DFT results

At the rVV10 level, Ta2Se (space group P4/nmm) (+1.6% uniaxial strain along [100]) shows a density of states N(E) averaged over approximately E_F ± 0.2 eV of 0.674 states/eV per atom, a total energy per atom referenced to zero strain of 2.390 meV/atom and a uniaxial stress (tension positive) of 2.502 GPa. According to MS1, SnMn (space group P2_13) has a magnetization M of 1.8 μ_B/atom. At the AM05 level, ordered Ga0.5Al0.5BSb2 (space group Pmm2) shows an average volume per atom of 23 Å3/atom. At the PET-OMAD-S (machine-learned potential) level, Ag4Nb (space group I4/m) (-2% biaxial strain in the (001) plane) shows a total energy per atom referenced to zero strain of 5.482 meV/atom and an average of the two in-plane principal stresses (tension taken as positive) of -2.989 GPa. At the PBEsol level, BiSr3Br3 (space group Pm-3m) (remark: without LO-TO splitting) shows a maximum zone-center phonon frequency (no LO-TO splitting) of 155 cm-1. According to r2SCAN, Hf3BN (space group R3m) has an ab-plane electron-phonon resistivity at 300 K of 52.15 μΩ-cm, a phonon-limited electrical resistivity ρ_c at 300 K of 54.40 μΩ-cm, a total EPC strength λ of 0.639 and an electron mean free path λ (300 K) of 3.412 nm. According to HISS, W2OF8 (space group C2/m) (+1.2% biaxial strain in the (001) plane) has a calculated direct band gap of 1.733 eV. According to r2SCAN+SOC, ordered Ba2Zn0.5Cd0.5 (space group Cmmm) (-4.5% biaxial strain in the (001) plane) has an average volume per atom of 43 Å3/atom. According to PET-OMat-S (machine-learned potential), GaLa3Mg2 (space group Cmmm) has an incompressibility of 37 GPa. At the r2SCAN+rVV10 level, ScInSb2S6 (space group R3m) (-1.5% biaxial strain in the (0001) plane) shows a frequency of the lowest Γ-point optical mode (negative values denote imaginary frequencies) of 19.51 cm-1. According to HISS, Ti3Si2 (space group P4/mbm) has a calculated E_gap of 0.0 eV. At the MACE-MPA-0 (machine-learned potential) level, Ba4SiP (space group P4/mmm) (remark: without LO-TO splitting) shows a maximum zone-center phonon frequency (no LO-TO splitting) of 172 cm-1. According to mBEEF, BaSr2O3 (space group Cmcm) has a m_h* (harmonic average over directions) of 0.949 mₑ and an energy of mixing ΔE_mix (reference states: BaO and SrO, both in space group P63/mmc) of 15.27 meV/atom. According to PET-OMAD-S (machine-learned potential), YSc6N7 (space group I4/mmm) has a frequency of the lowest Γ-point optical mode (negative values denote imaginary frequencies) of 107.9 cm-1. According to HSE06+SOC, VZrI6 (space group P-31m) (at 8 GPa) (remark: not the ground state) has a calculated E_gap of 0.0 eV. According to LDA, Ca2CdO3 (space group P-3m1) (remark: doubtful: it includes the strain energy of another functional's geometry) has a formation energy per atom of -2.6 eV atom⁻¹. At the LDA level, ScAuAg (space group I4mm) shows a density of states N(E) averaged over approximately E_F ± 0.2 eV of 0.361 states/eV per atom and a mean Fermi speed of 5.467 10⁵ m/s. At the r2SCAN level, AlCsSeS (space group Ama2) shows a formation energy per atom of -1.5 eV atom⁻¹. At the TPSS level, VPt (space group P4/mmm) (-2% uniaxial strain along [001]) shows a calculated E_gap of 0.0 eV. According to MACE-MPA-0 (machine-learned potential), ordered ZnS0.5Te0.5 (space group P3m1) (+3% uniaxial strain along [11-20], other dimensions held) has a total energy per atom referenced to zero strain of 4.855 meV/atom and a uniaxial stress (tension positive) of 2.039 GPa. According to OFR2, baddeleyite-type hafnium dioxide (+2% uniaxial strain along [001]) has a total energy per atom referenced to zero strain of 2.812 meV/atom and a uniaxial stress (tension positive) of 4.360 GPa. According to PET-MAD-S 1.6 (machine-learned potential), Au2ThRb2Te4 (space group C2/m) has a formation energy per atom of -1.1 eV atom⁻¹. According to r2SCAN+D3(BJ)-ATM, Sn2ZrS3Se3 (space group P3m1) has an average volume per atom of 25 Å3/atom. According to rVV10, NiRe2O8 (space group P-3m1) (+1% biaxial strain in the (0001) plane) (remark: without LO-TO splitting) has a maximum zone-center phonon frequency (no LO-TO splitting) of 974 cm-1.